Crystal	Space group	Case	Theory	Remark	Result
WS2	P63/mmc	2H polytype, in shear on (0001) along [1-100], other stresses relaxed	optB88-vdW	past the peak, where the crystal may have given way	true shear stress at a shear strain of 5.7% 0.47 GPa
N(CH<sub>3</sub>)<sub>2</sub>(ads) on (Al,Rh)-terminated RhAl(110) with preadsorbed Al (15.8 nm⁻²)	-	periodic surface cell of 1.01 square nanometres	rev-vdW-DF2	this method missed its lab check on clean surfaces; the surface itself rearranges	formation energy E<sub>f</sub> with respect to gaseous CH<sub>4</sub>, NH<sub>3</sub> and H<sub>2</sub> 0.78 eV; weakening of adsorption relative to the clean surface (positive if weaker) -0.57 eV
reaction Pt(CH3)3(Cp)* → Pt(CH3)3* + (Cp)* on Si-terminated PtSi(011) (axes b < a < c) precovered with 3.8 N(CH3)2 per nm²	-	periodic surface cell of 1.58 square nanometres	RPBE//rev-vdW-DF2	DFT didn't follow the whole path	transition-state energy referenced to the vapor-phase reactant 2.74 eV
F-for-OH exchanged (1.7 nm⁻²) reconstructed amorphous InGaZnO<sub>4</sub> with OH	-	recoil ejection of F from the surface, individual trajectory of fluorine recoiling perpendicularly outward from 0.55 Å below the slab's highest atom, initial kinetic energy 5.819 eV, 1 F–In bond to the surface, 0 K, 1.16 nm² cell	r2SCAN molecular dynamics	the fragment may still share charge with the slab where its flight was stopped; a learned potential made the glass	backward pull on the F atom 7.16 fs into the trajectory 2.07 eV/Å; backward pull on the F atom 15.04 fs into the trajectory 2.10 eV/Å; backward pull on the F atom 22.36 fs into the trajectory 1.70 eV/Å; backward pull on the F atom 32.86 fs into the trajectory 1.20 eV/Å; backward pull on the F atom 43.36 fs into the trajectory 0.79 eV/Å; backward pull on the F atom 55.36 fs into the trajectory 0.45 eV/Å
the gas-phase protolysis RhCp(CO)2 + HBr → RhBr(CO)2 + CpH	-	-	ωB97X-D3(BJ)	-	newly formed Rh–Br bond distance in product 1 2.37 Å; Mayer bond index for the Rh-Br bond formed in the first product 0.84; Hirshfeld charge of Rh in the first product 0.24 e; H-C distance (new bond, second product) 1.11 Å; Mayer bond order of the new H-C bond in the second product 0.92
gallium nitride	-	F–F complex (F<sub>N</sub>–F<sub>N</sub>), charge +1, spin 1/2, about C1 symmetry, nucleus: Ga with 3 N at 1.97 to 1.99 Å and 1 Ga at 2.51 Å, 3.13 Å from the atom with the most spin	HSE06	this charge is never the stable one; the isotropic part lacks core polarization	A<sub>iso</sub>(⁶⁹Ga) 80.6 MHz; Ga-69 dipolar hyperfine constant A<sub>dip</sub> (A∥ = A<sub>iso</sub> + 2A_dip) 21.1 MHz
tungsten disilicide	I4/mmm	unsupported 1.14-nm-thick nanosheet with (110) faces, made, 5 atomic planes, ordered array of 5.6 H adatoms per nm² on the upper surface	RPBE on rescaled r2SCAN geometries	this method missed its lab check on elements' work functions	work function Φ averaged over both faces 4.64 eV
the reaction Ru(acac)3* → Ru(acac)2* + acac* on Ru(0001) precovered with 5.7 NH per nm²	-	1.59 nm² cell, acac: acetylacetonate	rev-vdW-DF2	this method missed its lab check on clean surfaces' barriers; the barrier may be far too high, as the path may not begin at the reactant's lowest pose; DFT didn't follow the whole path; the clean surface's value is doubtful	change in apparent activation energy relative to the clean surface, both measured from the gas phase 1.49 eV
a-SiOCN containing 11 at.% H (Si<sub>40</sub>O<sub>40</sub>N<sub>18</sub>C<sub>10</sub>H<sub>14</sub> cell)	-	reaction Si-C + HCl → Si-Cl + H-C of one molecule with one Si-C bond, at one 2.03 Å bond picked for a low transition state, with the attacked Si bonded to 1 O, 1 N and 2 C, and the leaving C to 4 Si at angles of 99°, 115° and 116° to the bond, with the molecule beside it, before it reacts	r2SCAN+rVV10	the glass is a bond-switching model	Bader charge on Si at the site of attack 2.93 e; net Bader charge on the departing C -2.69 e; q<sub>Bader</sub>(Cl of the molecule) -0.40 e; partial charge (Bader) on the transferred H 0.38 e
a-In–Ga–Zn–O with cation ratio In:Ga:Zn = 2:1:1	-	O atom (bonded to 3 In and 1 Zn; 3.20 Å from the defect) at an O vacancy (charge +2; the missing O was bonded to 1 In, 2 Ga and 1 Zn; nearest metals Ga at 2.1 Å, Ga at 2.3 Å, In at 2.7 Å, Ga at 3.0 Å and Zn at 3.0 Å)	r2SCAN	not checked against measurements; a learned potential made the glass; includes a lasting rearrangement of the glass; without the cell's charged background, about 0.2 eV higher per unit of positive charge; with the core hole its sign may differ	initial-state O 1s core-level shift (CLS) from the mean O binding energy in the defect-free film -0.21 eV; initial-state O 1s core-level binding energy shift relative to the same atom in the defect-free structure 0.04 eV
a-ZrO<sub>2</sub>/a-Al<sub>2</sub>O<sub>3</sub> stack	-	Zr atom (bonded to 6 O at 2.01 to 2.18 Å; 2.7 Å from the defect's centre; 3.0 Å into the amorphous ZrO2 from the interface) at interstitial H (charge +1; 4.1 Å into the amorphous ZrO2 from the interface) in a stack	PBEsol ΔSCF on HSE06 geometries	atoms' shifts narrowly missed their lab check; one small model of the interface	defect-induced shift in the Zr 3d binding energy of the same atom 0.31 eV; contribution of initial-state effects to the zirconium 3d XPS shift compared with the same atom without the defect 0.30 eV; final-state component of the Zr 3d CLS vs. the same atom in the defect-free cell 0.01 eV
copper	Fm-3m	pair of substitutional Zr and Cl atoms on the Cu sublattice, 108-site supercell, 4.00 Å apart on lattice sites 3.57 Å apart, no shared host neighbours	r2SCAN	-	nearest Cl–Cu separation 2.40 Å; Cl off-site displacement 0.38 Å
alpha-alumina	-	Y–C complex (Y<sub>Al</sub>–C<sub>O</sub>), charge +3, spin 1/2, about C1 symmetry, nucleus: Al with 5 O at 1.83 to 1.99 Å and 1 C at 2.19 Å, 2.19 Å from the atom with the most spin	HSE06	-	²⁷Al C<sub>Q</sub> 5.48 MHz; asymmetry parameter η 0.12; N↑ − N↓ in the atom's Voronoi cell 0.022 electrons; s-orbital spin population in the atom's PAW sphere 0.001 electrons; integrated p spin density inside the atomic PAW sphere 0.007 electrons; N<sub>d</sub>↑ − N<sub>d</sub>↓ in the atom's PAW sphere 0.007 electrons
pristine Si(001)(2×1)	-	band of the twist of BH2 bonded to Si and Sn (mixed with the bend of SiH bonded to B, two Si and Sn; one mode per cell) at the reacting site after the step BH3(g) → BH2* + H* (at the two atoms of one dimer (bare Si and bare Sn)), slab model with a cell area of 2.4 nm²	rev-vdW-DF2	not checked against measurements; the product may have lower forms	IR intensity per cell with the field normal to the surface 0.0 km/mol
Mg_4/α-cristobalite SiO<sub>2</sub>(101) with 4.9 single Si–OH groups per nm²	-	most stable structure located, not reacted with the substrate	r2SCAN+rVV10	this method missed its lab check; may include a change of the surface itself	energy to remove one atom from the cluster as an isolated adatom 1.17 eV
Sn 3-atom cluster supported on TiN(111) with a complete O layer occupying the next layer of N sites	-	most stable structure located, not reacted with the substrate	r2SCAN+rVV10	this method missed its lab check; an idealized termination	average adatom–adatom binding energy per atom of the cluster, isolated-adatom reference (positive = attractive) -0.28 eV; energy to remove one atom from the cluster as an isolated adatom -0.07 eV; average binding energy per atom of the supported cluster, free-atom reference (positive = bound) 2.71 eV
Ge dangling bond back-bonded to three Ge atoms, plus added OH, near the HfO<sub>2</sub>/Ge(001) interface	-	at a depth of 0.6 Å in Ge, measured from interface 2 between its lower (001) face and HfO<sub>2</sub>	HISS	one site in one model; one charge is only metastable; a lower structure may be missing; the passivant also bonds to other atoms; a nearby site is lower; a lower state of another sort isn't counted; its depth differs with its charge; the same calculation in HSE06 missed its lab check	(0/-1) charge transition level above the Ge VBM 1.91 eV
gallium oxide(101) surface	C2/m	β-gallia-type structure, axes b < c < a, β = 104°, 16.4 Å slab, relaxed in the 1×1 cell, a corrugated cut whose sides interlock by 1.27 Å, with Ga outermost on both sides, for the Ga atom 0.69 Å below the outermost atom	r2SCAN	may depend on the slab's thickness; the clean faces are a reconstruction, which may need heat to form	outward displacement from the ideal bulk position -1.02 Å; in-plane shift Δr<sub>∥</sub> from the bulk lattice site 2.04 Å; partial charge from Bader analysis 1.90 e; nearest Ga–O separation 1.804 Å
baddeleyite (zirconia)	-	Nb–Ga complex (Nb<sub>Zr</sub>–Ga<sub>Zr</sub>), charge +1, spin 1/2, about C1 symmetry, nucleus: O with 1 Ga at 1.91 Å and 2 Zr at 2.04 to 2.15 Å, 2.74 Å from the atom with the most spin	HSE06	a lower, rearranged state exists	isotropic ¹⁷O hyperfine constant A<sub>iso</sub> -3.94 MHz; electron–nuclear dipolar coupling constant T for ¹⁷O (A∥ = A<sub>iso</sub> + 2T) -3.95 MHz; quadrupolar coupling constant χ of oxygen-17 -2.48 MHz; asymmetry parameter η 0.19; N↑ − N↓ in the atom's Voronoi cell 0.020 electrons; s-orbital spin population in the atom's PAW sphere 0.001 electrons
HfNI<sub>3</sub> adsorbed on the Hf/N termination of HfN(100)	-	-	r2SCAN+rVV10//rev-vdW-DF2	the same calculation in rev-vdW-DF2 missed its lab check	E<sub>f</sub> (vs. Hf(s), HI(g), NH<sub>3</sub>(g), H<sub>2</sub>(g)) -9.31 eV
gaseous ZnCl(OSiH3)	-	name: chloro(siloxo)zinc	G0W0@ωB97X-D3(BJ)//ωB97X-D3(BJ)	-	negative of the energy of occupied level 1 relative to vacuum, counted from the highest, degenerate levels grouped 11.3 eV
gaseous SiF3(NHtBu)	-	name: (tert-butylamino)trifluorosilane	G0W0@ωB97X-D3(BJ)//ωB97X-D3(BJ)	-	negative of the energy of occupied level 1 relative to vacuum, counted from the highest, degenerate levels grouped 10.1 eV; negative of the energy of occupied level 2 relative to vacuum, counted from the highest, degenerate levels grouped 12.3 eV; negative of the energy of occupied level 3 relative to vacuum, counted from the highest, degenerate levels grouped 12.7 eV; negative of the energy of occupied level 4 relative to vacuum, counted from the highest, degenerate levels grouped 13.4 eV; negative of the energy of occupied level 5 relative to vacuum, counted from the highest, degenerate levels grouped 13.6 eV; negative of the energy of occupied level 6 relative to vacuum, counted from the highest, degenerate levels grouped 14.0 eV
a-In–Ga–Zn–O with cation ratio In:Ga:Zn = 1:1:4	-	O atom (neighbours Zn at 1.96 Å (which has 4 O), Zn at 2.00 Å (4 O), In at 2.13 Å (5 O), In at 2.19 Å (5 O)), quenched, defect-free, sample ID 5, 1 eV broadening applied, energy calibrant: measured ZnO peak	LAK with a full core hole on r2SCAN geometries	not checked against measurements; a learned potential made the glass	O K-edge σ<sub>abs</sub> at peak 1 of 3 0.82 Mb; O K-edge XANES peak height (absolute cross section, 2nd of 3 peaks) 0.89 Mb; O K-edge absorption cross section at the 3rd of 3 peaks 0.32 Mb
nickel disilicide	Fm-3m	substitutional Bi on the Ni site (Bi<sub>Ni</sub>)	r2SCAN	-	net Bader charge of bismuth 0.07 e; local magnetic moment on Bi 0 Bohr magnetons; Ω<sub>rel</sub> 36.0 Å3; nearest Bi–Si separation 2.69 Å
amorphous In2O3	-	In atom (bonded to 5 O at 2.04 to 2.20 Å), defect-free, quenched sample 7	r2SCAN	such values missed their lab check, which had only other elements; a learned potential made the glass	¹¹⁵In quadrupolar coupling constant C_Q 109 MHz; electric field gradient asymmetry parameter 0.78
indium phosphide	-	substitutional Bi on the In site (Bi<sub>In</sub>), ground-state configuration in each charge state	r2SCAN	-	transition level ε(+1/0) measured from the VBM 0.49 eV; pressure coefficient of ε(+1/0) − E<sub>V</sub> 11 meV/GPa; linear pressure coefficient of E<sub>CBM</sub> − ε(+1/0) 74 meV/GPa
dissociation of adsorbed Mo(PF<sub>3</sub>)<sub>4</sub> into adsorbed Mo(PF<sub>3</sub>)<sub>3</sub> and PF<sub>3</sub> on the (110) surface of tetragonal MoSi<sub>2</sub>, Mo/Si-terminated	-	-	harmonic transition-state theory on RPBE//rev-vdW-DF2	a ligand is bound by another atom than usual; an earlier saddle may be higher; no saddle was found on the path	common logarithm of the rate constant of the back reaction in s⁻¹ per site, at 300 °C and unit coverages -3.4
antipolar orthorhombic (Pbca) HfO2 with Mg on 6.25% of the cation sites and compensating vacancies on 3.12% of the O sites	-	clamped to the polar phase's (111) plane at 0% biaxial strain, in its own lowest orientation, one quasi-random Hf30Mg2O62 cell	PBEsol	not checked against measurements	energy difference from the polar Pca2_1 film, E − E<sub>film</sub>(Pca2_1) -8.4 meV per formula unit
OH/NH-terminated β-Si<sub>3</sub>N<sub>4</sub>(0001) (6.0 OH nm⁻², 6.0 NH nm⁻²)	-	band of the bend of NH bonded to two Si (mixed with the torsion of OH bonded to Si; the lower in wavenumber of 2 such; one mode per cell) at the reacting site before the step O-H* + SiMe3(NMe2) → O-SiMe3* + HNMe2, slab model with a cell area of 1.5 nm²	rev-vdW-DF2	such values missed their lab check in r2SCAN+rVV10	vibrational frequency in the harmonic approximation 818 cm⁻¹
Ta at the Σ5 (210)/[001] symmetric tilt GB in body-centred cubic W	-	solute concentration at the boundary of 1 atom/0.90 nm²	r2SCAN	not checked against measurements	ΔE<sub>seg</sub>,FS from substitutional bulk W, minimum-energy site on either fracture surface, negative if bound -0.32 eV
tantalum	Im-3m	iron replacing tantalum at the pure edge (1/2)⟨111⟩ dislocation, slip vector 1/2⟨111⟩ on (110), line sense along ⟨112⟩, one defect per 8.0 Å of dislocation length	PBEsol	the same calculation in r2SCAN missed its lab check	defect–dislocation interaction energy, with attraction counted as positive 0.83 eV
rock-salt BaO with 2 Ca for Ba in 16 formula units	-	one quasi-random cell, stress-free, space group Fmm2, pseudocubic axes a ≤ b ≤ c	LDA	not checked against measurements; functionals disagree on whether it's polar; includes local shifts around the defects	mean Ba polar displacement along the a axis 0.000 Å; mean polar off-centring of barium along the b axis 0.000 Å; site-averaged Ba polar displacement δ<sub>c</sub> 0.117 Å